DFT results

formula; symmetry; system; functional; remark; ionization energy [eV]
KScS2; R-3m; (11-20) surface, 9.5 Å film; hybrid DFT (HSE06); -; 5.02
Ca3N2; P-3m1; (11-20) surface, 7.7 Å film; hybrid DFT (HSE06); -; 3.13
PbSbO2I(100) slab; Cmcm; 5.7 Å thick; BEEF-vdW; -; 6.43
NaPSe3(100) slab; P-1; 11.8 Å thick; PBEsol+D3(BJ); -; 5.50
GaAgCs2Cl6(110) slab; Fm-3m; 14.3 Å thick; DFT (LDA); -; 6.67
ReTe2 (rhenium ditelluride); P-1; 2D sheet, number of layers: 2; HSE06+D3; -; 4.88
Ba3Na3AsSb2(10-10) slab; P-62m; 14.4 Å thick; BEEF-vdW; -; 3.11
Y4SnC2Bi(11-20) slab; P-6m2; 3.6 Å thick; hybrid DFT (HSE06); -; 2.68
Zn3Cd2S2Se3(100) slab; Imm2; 6.0 Å thick; hybrid DFT (HSE06); -; 6.13
Ga2SeS; -; Sb substituting for Se in a sheet, 1 in 8; DFT (LDA); -; 5.56
AgBaSb(100) slab; I4_1md; 4.7 Å thick; DFT-PBEsol; -; 2.47
Al3Ga2Sb5(100) slab; I-4m2; 6.5 Å thick; HISS; -; 5.39
BaCdBiF; P4/nmm; (100) surface, 6.9 Å film; DFT-PBEsol; -; 2.98
TiNaCs2Cl6; -; film, in (110) orientation,, with a thickness of about 11 Å; DFT (r2SCAN); -; 4.61
CdAs2 (cadmium diarsenide); P2_1/c; (001) surface plane, 8.2 Å thick; DFT-PBEsol; doubtful: the cells may differ in a second way, such as a distortion that only some of them made, so their differences needn't come from the stated change; 4.62
ZnCaP(110) slab; C2/m; 3.7 Å thick; AM05; -; 3.48
Na2HOBr(010) slab; P2_1/m; 5.6 Å thick; DFT-PBEsol; -; 4.98
orthorhombic silver indium sulfide(100) slab; -; 7.0 Å thick; HSEsol; -; 6.49
T-yttrium niobate(001) slab; -; 8.2 Å thick; DFT-PBEsol; -; 7.28
CsRb4Br5; I4/mmm; (110) surface, 3.5 Å film; mBEEF; -; 6.08
B4CO4; I-4; (110) surface, 12.1 Å film; r²SCAN+D4; -; 7.22
LuNaO2(10-10) slab; R-3m; 9.5 Å thick; DFT (r2SCAN); -; 2.78
Al2PAs; Pca21; (100) surface, 10.2 Å film; DFT (LDA); -; 5.71
Pd2GeO6; C2/m; sheet, 3 layers; DFT-PBEsol; -; 7.82
PtSnO4; -; germanium-on-tin substitution (Ge_Sn) in a sheet, 25% Ge doping; DFT (LDA); -; 7.80
Zn2MgS3(100) slab; Cmc2_1; 17.4 Å thick; DFT-PBEsol; -; 6.45
Tl5Br4I(110) slab; I4/mmm; 13.3 Å thick; hybrid DFT (HSE06); -; 5.56
Ge5Si(001) slab; P2_1; hydrogen-terminated film, 11.8 Å thick; DFT-PBEsol; -; 4.83
PdMnO4; -; chlorine-on-oxygen substitution (Cl_O) (next to 2 Mn and 1 Pd) in a sheet, substituted fraction x = 1/24; HSEsol; "not the ground state; doubtful"; 7.04
Al3YO6(001) slab; C2/c; 10.2 Å thick; r²SCAN+D3(BJ)-ATM; -; 6.45
VSe2 (vanadium diselenide); Cmce; 2D sheet, number of layers: 2; HSE06+D3(BJ); -; 6.02
AlScN2(100) slab; P4/nmm; 12.3 Å thick; optB88-vdW; -; 4.18